DFT results

transition-state theory with Eckart tunneling on ωB97M-V//ωB97X-D3(BJ) predicts that the metathesis reaction NbF5 + Si2H6 → NbHF4 + SiH3SiH2F in the gas phase (remark: not checked against measurements) has a log10 of the per-collision reaction probability at 100 °C in the high-pressure limit of -14.9, a log10 of the per-collision reaction probability at 200 °C in the high-pressure limit of -12.7, a log10 of the per-collision reaction probability at 300 °C in the high-pressure limit of -11.3 and a log10 of the per-collision reaction probability at 400 °C in the high-pressure limit of -10.3. transition-state theory with Eckart tunneling on ωB97M-V//ωB97X-D3(BJ) predicts that the gas-phase abstraction Ru(PhEt)(chd) + OH → Ru(cyclo[C(CH2CH2)CHCHCHCHCH])(chd) + H2O (PhEt: ethylbenzene, chd: 1,3-cyclohexadiene) (remark: not checked against measurements; overstated, as the saddle lies below the reactants) has a log10 of the per-collision reaction probability at 100 °C in the high-pressure limit of -3.9, a log10 of the per-collision reaction probability at 200 °C in the high-pressure limit of -4.0, a log10 of the per-collision reaction probability at 300 °C in the high-pressure limit of -4.1 and a log10 of the per-collision reaction probability at 400 °C in the high-pressure limit of -4.1. transition-state theory with Eckart tunneling on ωB97M-V//ωB97X-D3(BJ) gives the gas-phase reaction HfCp2Cl2 + SiH(OSiH3)3 → HfHCp2Cl + SiCl(OSiH3)3 (second reactant: a molecular model of a hydride; surface modeled: silica) (remark: not checked against measurements; part of the path wasn't followed, so the barrier may be higher) a log10 of the per-collision reaction probability at 100 °C in the high-pressure limit of -18.9, a log10 of the per-collision reaction probability at 200 °C in the high-pressure limit of -16.4, a log10 of the per-collision reaction probability at 300 °C in the high-pressure limit of -14.8 and a log10 of the per-collision reaction probability at 400 °C in the high-pressure limit of -13.6. transition-state theory on rev-vdW-DF2//r2SCAN+rVV10 gives the reaction MoOCl4 → MoOCl3* + Cl* on clean molybdenum (110) surface (in-plane cell area 1.12 nm², pressure of the gas 10 Pa) (remark: this method missed its lab check on sticking probabilities; a lower, reacted state exists; an upper limit; no saddle was found) a base-10 logarithm of the reactive sticking coefficient, 250 °C of 0.0. transition-state theory on HSE06-D3(BJ)//r2SCAN+rVV10 predicts that the reaction [C4H9O3P]H* + Mo(NtBu)2(NMe2)2 → [C4H9O3P]Mo(NtBu)2(NMe2)* + HNMe2 (Mo(NtBu)2(NMe2)2 = bis(tert-butylimido)bis(dimethylamido)molybdenum) at a full inhibitor layer of butylphosphonic acid (bound by BuPO3H2 + OH* → PC4H10O3* + H2O; 5.4 per nm²), less one molecule per cell, on amorphous Al2O3 with 7.2 OH per nm² (1.11 nm² cell, gas at 10 Pa) (remark: not checked against measurements; an upper limit; one patch of a glass that a learned potential made; the reference layer relaxed to a lower form; the slab has a lower form; with estimated vibrations) has a base-10 logarithm of the reactive sticking coefficient, 250 °C of 0.0. transition-state theory with Eckart tunneling on ωB97M-V//ωB97X-D3(BJ) gives the gas-phase reaction WF6 + SiCl(OSiH3)3 → WClF5 + SiF(OSiH3)3 (second reactant: a molecular model of a chloride; surface modeled: silica) (remark: not checked against measurements) a log10 of the per-collision reaction probability at 100 °C in the high-pressure limit of -23.9, a log10 of the per-collision reaction probability at 200 °C in the high-pressure limit of -20.4, a log10 of the per-collision reaction probability at 300 °C in the high-pressure limit of -18.0 and a log10 of the per-collision reaction probability at 400 °C in the high-pressure limit of -16.3. transition-state theory on optB88-vdW//r2SCAN+rVV10 predicts that the reaction Hf(NMe2)4 → C8H23HfN4* + H* (by C-H scission, on the surface's metal atoms; Hf(NMe2)4 = tetrakis(dimethylamido)hafnium) at a full inhibitor layer of 3-hexyne (bound by hexyne → C6H9* + ½ H2; 2.8 per nm²) on pristine (100) surface of TiN (in-plane cell area 1.78 nm², pressure of the gas 10 Pa) (remark: not checked against measurements; from a constrained structure, not a true saddle; with estimated vibrations) has a base-10 logarithm of the reactive sticking coefficient, 250 °C of -18.8. transition-state theory with Eckart tunneling on ωB97M-V//ωB97X-D3(BJ) gives the metathesis reaction AlH(CH3)2 + SiH2Cl2 → AlH2(CH3) + SiHCl2CH3 in the gas phase (remark: not checked against measurements) a log10 of the per-collision reaction probability at 100 °C in the high-pressure limit of -16.2, a log10 of the per-collision reaction probability at 200 °C in the high-pressure limit of -14.1, a log10 of the per-collision reaction probability at 300 °C in the high-pressure limit of -12.7 and a log10 of the per-collision reaction probability at 400 °C in the high-pressure limit of -11.7. transition-state theory with Eckart tunneling on ωB97M-V//ωB97X-D3(BJ) gives GeCl4 + CH3OH → GeCl3OCH3 + HCl (gas-phase protonolysis) (remark: this method missed its lab check on rates) a log10 of the per-collision reaction probability at 100 °C in the high-pressure limit of -14.3, a log10 of the per-collision reaction probability at 200 °C in the high-pressure limit of -12.3, a log10 of the per-collision reaction probability at 300 °C in the high-pressure limit of -11.0 and a log10 of the per-collision reaction probability at 400 °C in the high-pressure limit of -10.0. transition-state theory on optB88-vdW//r2SCAN+rVV10 predicts that the reaction O-H* + Mo(NtBu)2(NMe2)2 → O-Mo(NtBu)2(NMe2)* + HNMe2 (Mo(NtBu)2(NMe2)2 = bis(tert-butylimido)bis(dimethylamido)molybdenum) on amorphous WO3 with 4.1 × 10¹⁴ OH/cm² (model of W native oxide) (in-plane cell area 1.46 nm², pressure of the gas 10 Pa) (remark: r2SCAN+rVV10 missed its lab check on sticking probabilities; an upper limit; no saddle was found; one patch of a glass that a learned potential made) has a base-10 logarithm of the reactive sticking coefficient, 250 °C of 0.0. transition-state theory with Eckart tunneling on ωB97M-V//ωB97X-D3(BJ) gives the gas-phase reaction HfCpCl3 + Si(OH)(CH3)(OSiH3)2 → Hf(OSi(CH3)(OSiH3)2)CpCl2 + HCl (second reactant: a molecular model of a silanol beside a methyl; surface modeled: a low-k organosilicate) (remark: not checked against measurements; overstated, as the saddle lies below the reactants) a log10 of the per-collision reaction probability at 100 °C in the high-pressure limit of -7.2, a log10 of the per-collision reaction probability at 200 °C in the high-pressure limit of -7.5, a log10 of the per-collision reaction probability at 300 °C in the high-pressure limit of -7.6 and a log10 of the per-collision reaction probability at 400 °C in the high-pressure limit of -7.7. transition-state theory with Eckart tunneling on ωB97M-V//ωB97X-D3(BJ) predicts that the abstraction SiH2(CH3)2(g) + OH(g) → SiH(CH3)2(g) + H2O(g) (remark: overstated, as the saddle lies below the reactants) has a log10 of the per-collision reaction probability at 100 °C in the high-pressure limit of -1.5, a log10 of the per-collision reaction probability at 200 °C in the high-pressure limit of -1.7, a log10 of the per-collision reaction probability at 300 °C in the high-pressure limit of -1.8 and a log10 of the per-collision reaction probability at 400 °C in the high-pressure limit of -1.8.